Computed values

Formula & Space group & Case & Functional & Remark & Result \\
\hline
a-In–Ga–Zn–O with cation ratio In:Ga:Zn = 3:1:2 & - & Ga atom (bonded to 4 O; 3.25 Å from the defect) at an O vacancy (charge 0; the missing O was bonded to 1 In, 1 Ga and 2 Zn; nearest metals Ga at 1.7 Å, Zn at 1.8 Å, Zn at 1.9 Å, In at 2.6 Å and Ga at 3.3 Å) & r²SCAN & such values missed their lab check; a learned potential made the glass & NQCC C_Q for Ga-71 -11.1 MHz; EFG asymmetry parameter η 0.71 \\
surface-hydroxylated bixbyite-structured In$_2$O$_3$(111) bearing 3.4 bridge-bonded OH per nm² & - & surface In atom (bonded to 5 O; 1.5 Å below the adsorbate-free surface's top heavy atom) beside the adsorbed product of the step O-H* + Hf(NEtMe)4 → O-Hf(NEtMe)3* + HNEtMe, at a coverage of 0.56/nm² & r2SCAN on r2SCAN+rVV10 geometries & the product may have lower forms & Bader atomic charge q(In) in the electronic ground state 1.88 e \\
NW$_2$ & I4$_1$/amd, #141 & randomly located nitrogen vacancy defects (V_N), 12.0 defects per 100 lattice sites, i.e. 36% of the N sublattice, static lattice, directionally averaged & PBEsol + Kubo-Greenwood & not checked against measurements & residual resistivity ρ$_0$ 90.4 μΩ-cm; ρ$_{res}$/c (c = defect concentration) 7.5 μΩ cm per % of sites \\
gaseous Ti(NCO)4 & - & name: tetrakis(isocyanato)titanium & B2GP-PLYP-D3(BJ)//ωB97X-D3(BJ) & not checked against measurements & vertical ionisation energy (VIE) 10.80 eV; adiabatic ionisation potential (AIP) 10.65 eV; EA_vert 2.14 eV; adiabatic EA 2.81 eV; anion vertical electron detachment energy (VEDE) 3.46 eV \\
HfZrO4 & Cmmm & Mg on Hf's site, in the growth that favours it most, with chemical potentials relative to the elements of -4.85 eV for Mg and -9.21 eV for Hf & r2SCAN with HSE06 band edges + a polaron self-interaction correction & the host itself is unstable; the chemical potentials are unsure; not checked against measurements & defect formation energy at the valence band maximum (q = -1) 4.13 eV \\
bare Cu(111) & - & tricarbonyl(trimethylenemethane)ruthenium adsorbed on a full inhibitor layer of ethanol (bound by EtOH → C2H5O* + ½ H2; 4.7 per nm²), 1.48 nm² cell & r2SCAN+rVV10 & not checked against measurements & E$_{ads}$ of the molecule (negative = bound) -0.39 eV \\
single Co adatom on free-standing pristine monolayer h-BN under 6% biaxial tensile strain & - & - & r2SCAN+rVV10 & this method missed its lab check & −ΔE$_{ads}$ at the most stable site, relative to the free atom 1.01 eV; energy of the transition state for crossing the sheet, with the free atom as zero 1.05 eV; energy at the most stable site relative to bulk Co 3.89 eV; saddle-point energy for Co permeation through the sheet, relative to bulk Co 5.94 eV \\
Si dangling bond (back-bonded to two Ge and one Si) near the HfO$_2$/SiO$_2$/Si$_{0.75}$Ge$_{0.25}$(001) interface with Si$_{0.75}$Ge$_{0.25}$ strained to Si & - & 0.6 Å into the Si0.75Ge0.25 from interface 4, the lower (001) face of Si0.75Ge0.25 against SiO2, total charge 0, reaction: Si-H → bare Si + H on a nearby anion & HISS + transition-state theory with a kT/h prefactor & one path at one site in one model; the products have a lower arrangement; the same calculation in HSE06 missed its lab check & log10 of the backward rate constant in s⁻¹, including ZPE correction, at 125 °C 8.1; log10 of the backward rate constant in s⁻¹, including ZPE correction, at 400 °C 10.3 \\
first intermediate in the H$_3$PO$_4$-assisted hydrolysis of the Si-N bond of the silicon nitride cluster model Si(OH)$_3$-NH$_2$ in aqueous solution & - & 3 further explicit waters, etchant at 1 mol/L, associative path; at this point: adduct & ωB97M-V/SMD//B3LYP-D4 & - & Wiberg bond order between the central Si and the leaving N 0.46; IAO-derived charge of the silicon center 1.87 e; partial charge on the leaving nitrogen from intrinsic atomic orbital analysis -0.76 e \\
a-In–Ga–Zn–O with cation ratio In:Ga:Zn = 2:1:1 & - & H atom (of a hydroxyl; nearest O at 0.993 and 1.76 Å; its O has In at 2.24 Å (which has 6 O), In at 2.39 Å (5 O), In at 2.44 Å (6 O)) at interstitial H (charge -1; as a hydroxyl; nearest metals In at 2.5 Å, In at 2.7 Å, Zn at 2.8 Å, Zn at 2.8 Å and In at 2.9 Å) & HSE06 on r2SCAN geometries & such values missed their lab check, which had only other elements; a learned potential made the glass; the structure isn't a minimum in HSE06; metals trap two of the electrons, and in HSE06 such forms are almost never as stable as charge +1; includes a lasting rearrangement of the glass & ²H quadrupole coupling constant C_Q 0.211 MHz; EFG asymmetry parameter η 0.03 \\
clean (0001) surface of ruthenium & - & reaction HfCl4 → HfCl3* + Cl* at a full inhibitor layer of trimethoxy(propyl)silane (bound by Si(nPr)(OMe)3 → SiC6H15O3* + ½ H2; 1.9 per nm²), less one molecule per cell,, 1.57 nm² supercell & r2SCAN+rVV10 & not checked against measurements & transition-state energy relative to the separated reactants -2.99 eV; ΔE‡ (from the adsorbed state) 0.31 eV; ΔE‡ shift of the TS level by the inhibitor (inhibited − uninhibited, best site on each) -0.17 eV; adsorbed-product state energy with respect to the isolated reactants -3.05 eV \\
isolated Br⁰–Mo⁰ atom pair & - & lowest-energy electronic solution found, head-on encounter, energy as E$_{CM}$ & scalar-relativistic MP2 & not checked against measurements & minimum interatomic separation R$_{min}$ in a collision at 1 eV 1.858 Å; minimum interatomic separation R$_{min}$ in a collision at 3 eV 1.784 Å; minimum interatomic separation R$_{min}$ in a collision at 10 eV 1.626 Å; minimum interatomic separation R$_{min}$ in a collision at 30 eV 1.408 Å; minimum interatomic separation R$_{min}$ in a collision at 100 eV 1.136 Å; minimum interatomic separation R$_{min}$ in a collision at 300 eV 0.885 Å \\
hydrogen interstitial (H_i) in low-density amorphous InGaZnO$_4$, density 5.53 g/cc & - & 168-atom cell, configuration 8, Fermi energy at the conduction band edge, ½H$_2$ reference & HSE06 & a learned potential made the glass; the activation energy is too high, to judge by measurements & sum of the lowest formation energy and the long-range migration barrier, charge +1 0.55 eV \\
a-In–Ga–Zn–O with cation ratio In:Ga:Zn = 1:3:2 & - & O atom (bonded to 1 In, 1 Ga and 2 Zn at 1.91 to 2.23 Å), no defects, quench #5 & r2SCAN with semicore states & such values missed their lab check; a learned potential made the glass & ¹⁷O QCC (C_Q) 3.07 MHz \\
the reaction Si3H8* → SiH3SiH2SiH2* + H* on Ni/Si-terminated NiSi(010) (axes b < a < c) & - & - & rev-vdW-DF2 & this method missed its lab check; an adsorbate has partly split; the barrier may be too low, as DFT didn't follow the whole path & activation energy (E$_a$) relative to the adsorbed reactant state 0.28 eV \\
gaseous FNO2 & - & name: nitryl fluoride & ωB97M-V without VV10//ωB97X-D3(BJ) & not checked against measurements & electronic contribution to the mean static polarizability 3.32 Å3 \\